Computed values

## Nd-substituted Pbca HfO2 (antipolar orthorhombic), Nd/(all cations) = 6.25%, compensating O vacancy site fraction = 1.56%, 0 GPa, Hf30Nd2O63 quasirandom supercell, single configuration
r²SCAN+rVV10 results
effective CN of Nd: 7.0
average length of bonds to Nd: 2.364 Å
effective CN of Hf: 6.6
average length of bonds to Hf: 2.128 Å
effective CN of O: 3.4
average length of bonds to O: 2.133 Å

## rutile TiO2 with 1 Nd for Ti and 1 Ta for Ti in 8 formula units, lowest arrangement found, stress-free, space group P1
r²SCAN+rVV10 results
remark: not checked against measurements; functionals give different forms of the rutile cell
effective coordination number (ECN) of neodymium: 5.9
largest deviation of Nd from its ideal lattice site: 0.40 Å
mean Ta–X distance (X = bonded atom): 1.986 Å
shortest Ta bond length: 1.911 Å
effective coordination number (ECN) of tantalum: 5.9
largest deviation of Ta from its ideal lattice site: 0.13 Å